Calculated properties

r²SCAN run on Cl substituting for Cu at the (211) twin boundary in θ-CuAl2, 1.36 solute atoms per nm² (remark: may include another fault beside the boundary) finished: shortest Cl–Al interatomic distance = 2.28 Å, expansion normal to the boundary relative to the clean boundary = 0.20 Å
TASK run on O interstitial near the amorphous HfO2/amorphous In3GaZn2O8 interface, 1.8 Å into the amorphous In3GaZn2O8 from interface 1, bonded to 1 Hf + 1 O at charge +2, bonded to 1 Hf + 2 Zn at charge -2 (remark: one site in one model; one charge is only metastable; the glass itself may hold the carrier; its depth differs with its charge; the same calculation in HSE06 missed its lab check) finished: (+2/+1) charge transition level above the a-In3GaZn2O8 VBM = -0.06 eV, (+2/0) charge transition level above the a-In3GaZn2O8 VBM = -0.20 eV, (+1/0) charge transition level above the a-In3GaZn2O8 VBM = -0.33 eV
DD-r2SCAN run on diamond-cubic Ge [Fd-3m], interstitial C, net spin 0 μB at charge 0 and 1 μB at charge -1 (remark: the spin is unsure; a lower electronic state was found; such values missed their lab check) finished: energy released on relaxing charge state 0 from the equilibrium geometry of charge state -1 to its own = 0.69 eV, energy released on relaxing charge state -1 from the equilibrium geometry of charge state 0 to its own = 0.23 eV
PBE0-D3(BJ) run on gaseous P(NEtMe)3 finished: d_min(P-N), central atom to ligand = 1.695 Å, maximum P-N distance between the central atom and its ligands = 1.736 Å, IAO charge on the central P = 0.91 e, central-atom P charge from Bader charge analysis = 2.10 e
optB88-vdW//r2SCAN+rVV10 run on bare W(110), reaction HfCl4 → HfCl3* + Cl* at a full inhibitor layer of dichlorodimethylsilane (bound by SiMe2Cl2 → SiC2H6* + 2 Cl*; 2.0 per nm²), 1.48 nm² cell (remark: not checked against measurements; from a constrained structure, not a true saddle; the inhibitors move aside, over an unknown barrier) finished: energy of the transition state with respect to the separated reactants = -0.85 eV, activation barrier relative to the adsorbed state = 0.30 eV, ΔE‡ shift of the TS level by the inhibitor (inhibited − uninhibited, best site on each) = 1.60 eV
CCSD(T)//ωB97X-D3(BJ) run on electron-impact ion-pair formation from gas-phase Ta(OH)4 yielding Ta(OH)3⁺ and OH⁻ (remark: not checked against measurements) finished: thermodynamic threshold energy at 0 K = 8.90 eV
transition-state theory on HSE06-D3(BJ)//r2SCAN+rVV10 run on hydroxylated monoclinic ZrO2(-111), with 4.5 bridging OH per nm², MoCl5 adsorbed on a full inhibitor layer of aniline (bound by aniline + OH* → C6H6N* + H2O; 2.3 per nm²), 1.33 nm² cell (remark: not checked against measurements; with estimated vibrations) finished: Arrhenius E_des for intact molecular desorption at 400 °C = 2.59 eV, log10 of the first-order rate constant for molecular desorption in s⁻¹ at 250 °C = -7.8, log10 of the first-order rate constant for molecular desorption in s⁻¹ at 400 °C = -2.2, log10 of the first-order rate constant for molecular desorption in s⁻¹ at 550 °C = 1.3
HSE06 on r2SCAN geometries run on InGaZnO4 in a low-density amorphous state at 4.75 g/cm³, Ga atom (neighbours O at 1.82, 1.83 and 1.90 Å; nearest metal In at 2.99 Å; 1.85 Å from the defect) at an O vacancy (charge +1; the missing O was bonded to 1 In and 1 Ga; nearest metals Ga at 1.9 Å, In at 1.9 Å, In at 3.2 Å, Zn at 3.5 Å and Zn at 3.9 Å) (remark: not checked against measurements; a learned potential made the glass; this method's Ga and In couplings were 30 to 70% too small in two measured radicals; the isotropic part lacks core polarization; this form is never the stable one in HSE06) finished: A_iso(⁶⁹Ga) = 984 MHz, principal hyperfine parameter A_ii(⁶⁹Ga), smallest by absolute value = 929 MHz, ⁶⁹Ga hyperfine tensor eigenvalue of second-largest magnitude = 930 MHz, ⁶⁹Ga hyperfine principal value (largest in magnitude) = 1093 MHz
PBEsol ΔSCF on HSE06 geometries run on SiO2 on the {0001} faces of 4H-SiC, Si atom (bonded to 1 O at 1.66 Å and 4 C at 1.87 to 2.01 Å; bonded to the added C; 0.3 Å into the 4H-SiC from the interface at the C face (000-1) of 4H-SiC) at interstitial C (charge -1; spin moment 1 μB; 2.2 Å into the 4H-SiC from the interface at the C face (000-1) of 4H-SiC) in a stack (remark: atoms' shifts narrowly missed their lab check; one small model of the interface; the mean of any spin-split line; the frozen core made Si's shifts 12% too large in test molecules) finished: ΔE_B(Si 2p) relative to the same atom in the defect-free system = -0.16 eV
CCSD(T)//PBE0-D3(BJ) run on gas-phase reaction Sn(NEtMe)2 → Sn(NHMe)(NEtMe) + C2H4 (remark: not checked against measurements) finished: ΔH^‡(298 K), single step = 261.5 kJ mol⁻¹
ωB97X-D3(BJ) run on reactant complex (RC) for MoO2Br2 + Si(OH)(OSiH3)3 → MoO2(OH)Br + SiBr(OSiH3)3 in the gas phase, singlet; second reactant: a molecular model of a lone silanol; surface modeled: silica finished: entropy difference ΔS vs. free reactants (298 K, 1 bar) = -200.7 J/(mol K), sum of Hirshfeld charges on the atoms of the first reactant = -0.02 e
r²SCAN run on a-In-Zn-O (cation ratio In:Zn = 1:5), Zn atom (bonded to 4 O; 3.93 Å from the defect) at an O vacancy holding two H (charge 0; as two H on metals; the missing O was bonded to 1 In and 3 Zn; nearest metals Zn at 2.0 Å, Zn at 2.1 Å, In at 2.4 Å, Zn at 2.6 Å and Zn at 2.6 Å) (remark: not checked against measurements; a learned potential made the glass; with the core hole its sign may differ) finished: Zn 1s binding energy shift without final-state effects, relative to the Zn average in the defect-free film = -0.09 eV, initial-state Zn 1s core-level binding energy shift relative to the same atom in the defect-free structure = -0.19 eV